{"formula": "the reactant complex of the gas-phase ligand exchange RuOF4 + SiH2Cl2 → RuOClF3 + SiH2ClF", "case": "singlet", "xc": "ωB97X-D3(BJ)", "r_Si–F (bond formed during the reaction) [angstrom]": 3.07, "MBO of the Si–F bond that forms in the reaction": 0.02}
{"formula": "TS of the ligand exchange ZrF₄(g) + SiH₂Cl₂(g) → ZrHF₃(g) + SiHCl₂F(g)", "case": "singlet path, step 2 of 2", "xc": "ωB97X-D3(BJ)", "r_Si–F (bond formed during the reaction) [angstrom]": 1.63, "MBO of the Si–F bond that forms in the reaction": 0.95}
{"formula": "second intermediate in the aqueous cleavage of the Si-F bond of Si(OH)3-F by water", "case": "4 further explicit waters, in pure water, associative path; at this point: adduct", "xc": "B3LYP-D4/C-PCM", "Si–F(leaving group) distance [angstrom]": 1.744}
{"formula": "the transition state of the gas-phase protolysis SiF2(OH)2 + H2O → SiF(OH)3 + HF", "case": "singlet path", "xc": "ωB97X-D3(BJ)", "length of the Si-F bond being cleaved [angstrom]": 2.04, "bond order (Mayer) of the Si–F bond undergoing cleavage": 0.48, "length of the H-O bond being cleaved [angstrom]": 1.10, "bond order (Mayer) of the H–O bond undergoing cleavage": 0.63, "r(Si–O) for the bond being formed [angstrom]": 1.79, "Mayer's bond order for the nascent silicon-oxygen bond": 0.80}
{"formula": "reactant adduct in the vapor-phase ligand-exchange step GaF₃ + SiCl(CH₃)₃ → GaClF₂ + SiF(CH₃)₃", "case": "singlet", "xc": "ωB97X-D3(BJ)", "r_Si–F (bond formed during the reaction) [angstrom]": 3.38, "MBO of the Si–F bond that forms in the reaction": 0.00}